Calculated properties

## monoclinic Zn2Ge2PAs3 (space group #5)
r2SCAN+D3(BJ) results
calculated band gap E_g: 1.01 eV

## orthorhombic ordered GeSe0.25Te0.75 (space group #65)
HSE06 hybrid DFT results
calculated band gap E_g: 0.34 eV

## monoclinic MgRuSn2O6 (space group #12)
DFT-LDA results
calculated band gap E_g: 0.00 eV

## AlN (space group P42/mnm), +2% biaxial strain in the (110) plane
B3PW91 results
calculated band gap E_g: 5.30 eV
observed: unstrained AlN (P63mc): band gap 6.02 eV (298 K, direct)

## orthorhombic Ag2CdSnS2Se2 (space group #42)
LAK results
calculated band gap E_g: 0.68 eV

## tetragonal BaMgZrSe4 (space group #125), biaxially strained by +2.4% in the (001) plane
HSE06 hybrid DFT results
calculated band gap E_g: 3.40 eV

## Sc3CuO6 (space group P-1), +3% biaxial strain in the (010) plane, other dimensions held
GGA-PBEsol results
calculated band gap E_g: 0.59 eV

## trigonal Li3ScAs2 (space group #164)
r2SCAN meta-GGA results
remark: doubtful: so small a gap may close between the k-points
calculated band gap E_g: 0.02 eV

## cubic LiMgZrAu (space group #216)
WC+SOC results
calculated band gap E_g: 0.16 eV

## hexagonal Hf3CuAl3Si2 (space group #189)
GGA-PBEsol results
calculated band gap E_g: 0.00 eV

## trigonal Ga2AlPAs2 (space group #156), biaxially strained by +1.5% in the (0001) plane
HSE06 hybrid DFT results
calculated band gap E_g: 1.83 eV

## monoclinic Ba3SrSi2S8 (space group #5)
HSE06 hybrid DFT results
calculated band gap E_g: 4.14 eV

## triclinic In2Ga4AsN3Sb2 (space group #1)
TASK results
calculated band gap E_g: 0.00 eV

## monoclinic rhodium diarsenide (RhAs2) (space group #14)
GW (G0W0 from HSE06) results
calculated band gap E_g: 1.05 eV
observed: optical gap 1.15 eV (powder, 298 K, diffuse reflectance)

## trigonal PbSn2SSe2 (space group #164)
HSE06 hybrid DFT results
calculated band gap E_g: 0.00 eV

## rhombohedral Na2LiAg3C6 (space group #155)
GGA-PBEsol results
calculated band gap E_g: 1.95 eV